| Compound | Case | Method | Remark | Result |
|---|---|---|---|---|
| amorphous gallium-zinc oxide (1:2 Ga:Zn) | Zn atom (bonded to 4 O; 3.91 Å from the defect) (the lower in coupling of 2 such) at an O vacancy (charge +2; the missing O was bonded to 1 Ga and 3 Zn; nearest metals Ga at 2.1 Å, Zn at 2.3 Å, Zn at 2.4 Å, Zn at 2.5 Å and Zn at 3.2 Å) | r²SCAN | such values missed their lab check; a learned potential made the glass | zinc-67 quadrupolar coupling C_Q -9.2 MHz; ηQ 0.24 |
| amorphous indium-zinc oxide (1:3 In:Zn) | Zn atom (bonded to 4 O; to 5 O without the defect; 2.66 Å from the defect) at an O vacancy with one H 3.4 Å away (charge -1; as H on metal; the missing O was bonded to 3 In and 1 Zn; the metals nearest to the vacant site are In at 1.7 Å, Zn at 2.0 Å, Zn at 2.2 Å, Zn at 2.7 Å and Zn at 3.0 Å) | r²SCAN | such values missed their lab check; a learned potential made the glass; it may ionize in a larger cell; metals trap two of the electrons, and in HSE06 such forms are almost never as stable as charge +1 | zinc-67 quadrupolar coupling C_Q 14.6 MHz; ηQ 0.49 |
| low-density amorphous structure of InGaZnO4 at 5.24 grams per cubic centimetre | Zn atom (bonded to 4 O; 2.40 Å from the defect) at interstitial H (charge +1; as a hydroxyl; nearest metals Zn at 2.4 Å, Zn at 2.4 Å, Zn at 2.7 Å, In at 2.8 Å and Ga at 2.9 Å) | LAK on r²SCAN geometries | such values missed their lab check; a learned potential made the glass; includes a lasting rearrangement of the glass; the sign means little, as η is near 1 | zinc-67 quadrupolar coupling C_Q 26.5 MHz |
| amorphous indium-zinc oxide (1:5 In:Zn) | Zn atom (bonded to 4 O at 1.91 to 2.02 Å), pristine structure from quench run 5 | r²SCAN | such values missed their lab check; a learned potential made the glass | zinc-67 quadrupolar coupling C_Q -15.6 MHz; ηQ 0.44 |
| amorphous gallium-zinc oxide (1:1 Ga:Zn) | Zn atom (bonded to 4 O at 1.90 to 2.16 Å), pristine structure from quench run 5 | HSE06 on r²SCAN geometries | such values missed their lab check; a learned potential made the glass | zinc-67 quadrupolar coupling C_Q 30.8 MHz |
| amorphous indium-zinc oxide (1:2 In:Zn) | Zn atom (bonded to 5 O at 1.90 to 2.44 Å), pristine structure from quench run 7 | HSE06 on r²SCAN geometries | such values missed their lab check; a learned potential made the glass | zinc-67 quadrupolar coupling C_Q -15.0 MHz |
| amorphous indium gallium zinc oxide with an atomic ratio of In:Ga:Zn = 2:1:1 | Zn atom (bonded to 3 O; to 4 O without the defect; 3.50 Å from the defect) at an O vacancy with one H 2.1 Å away (charge -1; as H on metal; the missing O was bonded to 2 In and 1 Ga; the metals nearest to the vacant site are Ga at 1.5 Å, In at 1.7 Å, In at 2.3 Å, Ga at 3.8 Å and In at 3.9 Å) | r²SCAN | such values missed their lab check; a learned potential made the glass; metals trap two of the electrons, and in HSE06 such forms are almost never as stable as charge +1 | zinc-67 quadrupolar coupling C_Q 48.2 MHz; ηQ 0.74 |
| amorphous indium-zinc oxide (5:1 In:Zn) | Zn atom (neighbours O at 1.95, 1.97, 2.01 and 2.02 Å; nearest metal Zn at 3.01 Å; 2.14 Å from the defect) at an O vacancy (charge +2; the missing O was bonded to 1 In and 2 Zn; nearest metals Zn at 2.0 Å, Zn at 2.1 Å, In at 2.3 Å, Zn at 3.2 Å and In at 3.6 Å) | LAK on r²SCAN geometries | such values missed their lab check; a learned potential made the glass | zinc-67 quadrupolar coupling C_Q 33.9 MHz; ηQ 0.44 |